Computed values

r2SCAN+rVV10 run on a-HfO2 (6.7 OH/nm²), Si atom (in Br3Si; bonded to 3 Br, and to O of the surface) of reacted SiBr4 (split into Br3Si (on O) and Br (on Hf)), coverage 0.84 per nm² (remark: one small patch, and a learned potential made the glass; other products may be lower) finished: shortest bond length Si-Br = 2.20 Å, longest bond length Si-Br = 2.23 Å, bond length Si-O (to the surface) = 1.58 Å, height above the adsorbate-free surface's top heavy atom = 1.7 Å